{"formula": "hexagonal Ru (elemental ruthenium)", "sg": "P63/mmc", "case": "pair of Cu atoms, each substituting for Ru,, 96-atom host supercell", "xc": "r²SCAN", "d(Cu–Cu) in the lowest-energy structure found [Å]": 2.63}